Computed values

MnNi₄Ge (#12), (100) surface plane, 15.0 Å film
functional: DFT (PBEsol)
work function φ: 4.59 eV

Cd2HgS2Se (I-4m2), As substituting for S, 1 in 10
functional: TPSS
remark: doubtful
net spin magnetization integrated over the cell: 0.250 μ_B
maximum local spin moment: 0.044 μ_B

NiCuAl (#63)
functional: r2SCAN meta-GGA
cell parameter a: 3.067 Å
lattice parameter b: 11.84 Å
c: 3.860 Å
theoretical density: 7.074 g/cm3
mean NN distance: 2.467 Å
minimum nearest-neighbour distance: 2.466 Å

Ba3AuAg3 (C2/m)
functional: DFT (PBEsol)
formation energy from the elements: -0.35 eV atom⁻¹

FePtCu2 (P4mm), neutral Cu vacancy (next to 8 Cu and 4 Pt), 32-atom cell, from the pure elements
functional: SevenNet-l3i5 (machine-learned potential)
remark: doubtful: it relaxed to a cell whose proportions differ from the given one's by over 8%
formation enthalpy: 1.15 eV

V3PdCu (I4mm), neutral Cu-on-Pd antisite, 25-atom cell
functional: r²SCAN+SOC
average DOS within approximately ±0.4 eV of the Fermi level: 0.852 states/eV per atom

Ba₂SiO₂S₂ (#11), (010) surface plane, 12.1 Å film
functional: DFT (PBEsol)
E_vac − E_VBM: 5.50 eV

SrMg2Pt (R3m), (11-20) surface, 13.8 Å film
functional: vdW-DF3-opt1
remark: doubtful: it includes the strain energy of another functional's geometry
surface energy per unit area: 0.80 J m-2

La₃ZnIn₂ (#164), (10-10) surface plane, 9.4 Å film
functional: DFT (PBEsol)
theoretical band gap: 0.00 eV

CaZnP (C2/m), (001) surface, 6.3 Å film
functional: r2SCAN meta-GGA
electron affinity: 1.89 eV

Mo₃P (#121), selenium substitutional on phosphorus, 12.5% Se
functional: r²SCAN+rVV10
average DOS within approximately ±0.4 eV of the Fermi level: 0.672 states/eV per atom

ZrAuZn₂ (#216)
functional: DFT (PBEsol)
lowest optical phonon frequency at Γ (imaginary shown as negative): 116.6 cm^-1

Cs6TeSO8F2 (F-43m)
functional: r2SCAN meta-GGA
mean atomic volume: 24.8 Å³ per atom

HfTa₂Nb₂C₅ (#12), neutral carbon interstitial, 30-atom cell
functional: r2SCAN meta-GGA
largest displacement magnitude among host-lattice atoms: 0.354 Å

SrNbO3 (R-3c)
functional: r2SCAN meta-GGA
average DOS within approximately ±0.2 eV of the Fermi level: 0.271 states/eV per atom

ordered Rb₀.₅K₀.₅PbI₃ (#146)
functional: sX-LDA
theoretical largest spacing between adjacent energy levels near the Fermi level: 2.314 eV
theoretical energy gap between occupied and unoccupied states: 2.314 eV